Li3BN2 (P21/c), holes by HSE06 with spin–orbit coupling → thermoelectric power at 900 K and a carrier density of 1e+18 cm⁻³ 778 uV/K, thermoelectric power at 900 K and a carrier density of 1e+19 cm⁻³ 580 uV/K, thermoelectric power at 900 K and a carrier density of 1e+20 cm⁻³ 383 uV/K, thermoelectric power at 900 K and a carrier density of 1e+21 cm⁻³ 196 uV/K
K2CuAs (Cmcm), electrons as charge carriers by HSE06 with spin–orbit coupling → thermoelectric power at 900 K and a carrier density of 1e+18 cm⁻³ -584 uV/K, thermoelectric power at 900 K and a carrier density of 1e+19 cm⁻³ -387 uV/K, thermoelectric power at 900 K and a carrier density of 1e+20 cm⁻³ -205 uV/K, thermoelectric power at 900 K and a carrier density of 1e+21 cm⁻³ -83 uV/K
Lu6WO12 (R-3), electrons as charge carriers by r2SCAN with spin–orbit coupling (remark: The electrons are so heavy that they may hop rather than move in bands, which the calculation assumes) → thermoelectric power at 900 K and a carrier density of 1e+18 cm⁻³ -789 uV/K, thermoelectric power at 900 K and a carrier density of 1e+19 cm⁻³ -590 uV/K, thermoelectric power at 900 K and a carrier density of 1e+20 cm⁻³ -391 uV/K, thermoelectric power at 900 K and a carrier density of 1e+21 cm⁻³ -188 uV/K
Ca3La4O9 (R3), electrons as charge carriers by r2SCAN with spin–orbit coupling → thermoelectric power at 900 K and a carrier density of 1e+18 cm⁻³ -595 uV/K, thermoelectric power at 900 K and a carrier density of 1e+19 cm⁻³ -398 uV/K, thermoelectric power at 900 K and a carrier density of 1e+20 cm⁻³ -207 uV/K, thermoelectric power at 900 K and a carrier density of 1e+21 cm⁻³ -52 uV/K
Sr3Sc2O6 (I4/mmm), electrons as charge carriers by r2SCAN with spin–orbit coupling → thermoelectric power at 900 K and a carrier density of 1e+18 cm⁻³ -659 uV/K, thermoelectric power at 900 K and a carrier density of 1e+19 cm⁻³ -461 uV/K, thermoelectric power at 900 K and a carrier density of 1e+20 cm⁻³ -262 uV/K, thermoelectric power at 900 K and a carrier density of 1e+21 cm⁻³ -77 uV/K
KLiBeF4 (P6_3), electrons as charge carriers by HSE06 with spin–orbit coupling → thermoelectric power at 900 K and a carrier density of 1e+18 cm⁻³ -581 uV/K, thermoelectric power at 900 K and a carrier density of 1e+19 cm⁻³ -384 uV/K, thermoelectric power at 900 K and a carrier density of 1e+20 cm⁻³ -195 uV/K
AgIr(SO4)2 (C2/m), electrons as charge carriers by r2SCAN with spin–orbit coupling → thermoelectric power at 900 K and a carrier density of 1e+18 cm⁻³ -808 uV/K, thermoelectric power at 900 K and a carrier density of 1e+19 cm⁻³ -610 uV/K, thermoelectric power at 900 K and a carrier density of 1e+20 cm⁻³ -411 uV/K, thermoelectric power at 900 K and a carrier density of 1e+21 cm⁻³ -209 uV/K
Mg3ZnO4 (Pmmm), holes in the valence band by HSE06 with spin–orbit coupling → thermoelectric power at 900 K and a carrier density of 1e+18 cm⁻³ 793 uV/K, thermoelectric power at 900 K and a carrier density of 1e+19 cm⁻³ 594 uV/K, thermoelectric power at 900 K and a carrier density of 1e+20 cm⁻³ 397 uV/K, thermoelectric power at 900 K and a carrier density of 1e+21 cm⁻³ 210 uV/K
PtP2S6 (C2), electrons by HSE06 with spin–orbit coupling → thermoelectric power at 900 K and a carrier density of 1e+18 cm⁻³ -771 uV/K, thermoelectric power at 900 K and a carrier density of 1e+19 cm⁻³ -573 uV/K, thermoelectric power at 900 K and a carrier density of 1e+20 cm⁻³ -375 uV/K, thermoelectric power at 900 K and a carrier density of 1e+21 cm⁻³ -181 uV/K
vanadium pentoxide (V2O5) (Cmcm), electrons as charge carriers by r2SCAN with spin–orbit coupling → thermoelectric power at 900 K and a carrier density of 1e+18 cm⁻³ -793 uV/K, thermoelectric power at 900 K and a carrier density of 1e+19 cm⁻³ -594 uV/K, thermoelectric power at 900 K and a carrier density of 1e+20 cm⁻³ -396 uV/K, thermoelectric power at 900 K and a carrier density of 1e+21 cm⁻³ -198 uV/K
zinc-blende indium arsenide (F-43m), electrons as charge carriers by r2SCAN with spin–orbit coupling (remark: The undoped crystal's own electrons and holes change the coefficient by 10 μV/K or more up to 10¹⁸ per cm³ at 600 K and up to 10¹⁸ at 900 K, and the second set's often at heavier doping and lower temperature too. Those values hang on the gap, and on giving electrons and holes the same relaxation time. r2SCAN usually makes a gap too narrow. HSE06 gives these bands a gap of 0.32 eV) → thermoelectric power at 900 K and a carrier density of 1e+18 cm⁻³ -80 uV/K, thermoelectric power at 900 K and a carrier density of 1e+19 cm⁻³ -90 uV/K
cadmium hexacyanoosmate(II) (Cd2Os(CN)6) (P-31m), electrons as charge carriers by HSE06 with spin–orbit coupling → thermoelectric power at 900 K and a carrier density of 1e+18 cm⁻³ -651 uV/K, thermoelectric power at 900 K and a carrier density of 1e+19 cm⁻³ -454 uV/K, thermoelectric power at 900 K and a carrier density of 1e+20 cm⁻³ -271 uV/K, thermoelectric power at 900 K and a carrier density of 1e+21 cm⁻³ -136 uV/K
Ba3In2O5Cl2 (I4/mmm), holes in the valence band by r2SCAN with spin–orbit coupling → thermoelectric power at 900 K and a carrier density of 1e+18 cm⁻³ 665 uV/K, thermoelectric power at 900 K and a carrier density of 1e+19 cm⁻³ 467 uV/K, thermoelectric power at 900 K and a carrier density of 1e+20 cm⁻³ 270 uV/K, thermoelectric power at 900 K and a carrier density of 1e+21 cm⁻³ 103 uV/K
germanium selenide (GeSe) (R-3m), electrons as charge carriers by r2SCAN with spin–orbit coupling (remark: The undoped crystal's own electrons and holes change the coefficient by 10 μV/K or more up to 10¹⁹ per cm³ at 300 K, up to 10²⁰ at 600 K and up to 10²⁰ at 900 K, and the second set's often at heavier doping and lower temperature too. Those values hang on the gap, and on giving electrons and holes the same relaxation time. r2SCAN usually makes a gap too narrow. HSE06 gives these bands a gap of 0.23 eV) → thermoelectric power at 900 K and a carrier density of 1e+18 cm⁻³ -79 uV/K, thermoelectric power at 900 K and a carrier density of 1e+19 cm⁻³ -97 uV/K, thermoelectric power at 900 K and a carrier density of 1e+20 cm⁻³ -184 uV/K, thermoelectric power at 900 K and a carrier density of 1e+21 cm⁻³ -111 uV/K
RbDyS2 (R-3m), electrons as charge carriers by DFT-HSE06 → thermoelectric power at 900 K and a carrier density of 1e+18 cm⁻³ -672 uV/K, thermoelectric power at 900 K and a carrier density of 1e+19 cm⁻³ -474 uV/K, thermoelectric power at 900 K and a carrier density of 1e+20 cm⁻³ -279 uV/K, thermoelectric power at 900 K and a carrier density of 1e+21 cm⁻³ -112 uV/K
yttrium molybdate (Y2Mo3O12) (Pba2), electrons as charge carriers by r2SCAN with spin–orbit coupling → thermoelectric power at 900 K and a carrier density of 1e+18 cm⁻³ -712 uV/K, thermoelectric power at 900 K and a carrier density of 1e+19 cm⁻³ -513 uV/K, thermoelectric power at 900 K and a carrier density of 1e+20 cm⁻³ -315 uV/K, thermoelectric power at 900 K and a carrier density of 1e+21 cm⁻³ -120 uV/K